Simulation summary

| Compound | Symmetry | System | Method | Remark | Result | expt. |
|---|---|---|---|---|---|---|
| Y4ZrCu5 | P4/mmm | - | r2SCAN meta-GGA | - | Curie temp. 73 K | - |
| wolframite-type ScNbO4 | - | Zr_Sc center, at the defect's most favorable μ limit | r2SCAN with HSE06 band edges | further charges may be stable | formation energy at the VBM for charge state 0 0.65 eV | - |
| interface between a-Ti0.7Al0.3O1.85 and Si3Ge | - | - | r2SCAN meta-GGA | a learned potential made the glass; this method failed its lab check | gate insulator density ρ_ins 3.023 g cm⁻³; high-frequency dielectric constant of the insulator 3.773 | - |
| Sc5AuAl4 | P4/mmm | - | r2SCAN meta-GGA | - | principal EFG component Vzz at the Au site -4.50 ×10²¹ V/m²; η of the EFG at Au 0.00; magnitude of e²qQ/h at the Au site 59.6 MHz; highest-frequency Au NQR line 29.8 MHz | - |
| PtSi | Cmcm | - | r2SCAN meta-GGA | - | principal EFG component Vzz at the Pt site 45.2 ×10²¹ V/m²; η of the EFG at Pt 0.16 | - |
| Sb24Ge5Se53.2Te17.8 glass | - | - | HSE06 hybrid DFT | a learned potential made the glass | theoretical bandgap energy with band tails omitted 1.744 eV | - |
| B4 ZnO | - | geometry: r2SCAN | G0W0 and the Wannier-Mott model, for the lowest exciton, which may be dark or indirect | with the binding by the Wannier–Mott model | theoretical optical bandgap 3.04 eV | band gap = 3.2 eV (300 K) |
| VMn2Rh3 | Pmmm, No. 47 | - | r2SCAN + spin-orbit coupling | - | magnetocrystalline anisotropy energy per unit volume 0.79 MJ/m³; MCA energy 0.13 meV per magnetic atom | - |
| BiMgIO6 | P312 | - | r2SCAN meta-GGA | - | root mean square atomic displacement (Bi, ∥ c, 298 K) 0.076 Å; √⟨u_⊥c²⟩ of Bi at 298 K 0.078 Å; root mean square atomic displacement (Mg, ∥ c, 298 K) 0.090 Å; √⟨u_⊥c²⟩ of Mg at 298 K 0.070 Å; root mean square atomic displacement (I, ∥ c, 298 K) 0.065 Å; √⟨u_⊥c²⟩ of I at 298 K 0.057 Å | - |
| PbAu2S4 | I41/a, No. 88 | Au-197 Moessbauer spectrometry | r2SCAN meta-GGA | - | electric quadrupole splitting at the gold nucleus 2.56 mm/s; principal EFG component Vzz at the Au site 23.8 ×10²¹ V/m²; η of the EFG at Au 0.27 | - |
| K6HgBr8 | R-3, No. 148 | - | r2SCAN+rVV10 | - | magnitude of e²qQ/h at the Hg site 3.67 MHz; highest-frequency Hg NQR line 1.84 MHz | - |
| PdVSe4 | Cm, No. 8 | - | r2SCAN + spin-orbit coupling | - | magnetocrystalline anisotropy energy per unit volume 0.027 MJ/m³; MCA energy 0.021 meV per magnetic atom | - |
| Sb10Si6S84 glass | - | - | HSE06 hybrid DFT | a learned potential made the glass; the network and its density may be an artifact of the potential | theoretical bandgap energy with band tails omitted 2.952 eV | - |
| monoclinic ZrO2 | P21/c, No. 14 | Ge_Zr–Si_Zr center | HSE06 hybrid DFT | some electrons of Ge_Zr–Si_Zr(-4) may be the host's own; some electrons of Si_Zr(-2) may be the host's own; a level of Ge_Zr–Si_Zr may be missing | Eb (Ge_Zr′′ + Si_Zr′′ -> (Ge_Zr-Si_Zr)′′′′, energy cost of separating the pair) -0.28 eV | - |
| Ba2Ag2ZnO2Se2 | Cmce | - | HSE06 + spin-orbit coupling | - | intrinsic Seebeck coefficient at 900 K with DOS scattering -1051 μV/K | - |
| Fe2ZrAl | Fm-3m, No. 225 | - | r2SCAN + spin-orbit coupling | - | magnetocrystalline anisotropy energy per unit volume -1.16 MJ/m³; MCA energy -0.21 meV per magnetic atom | - |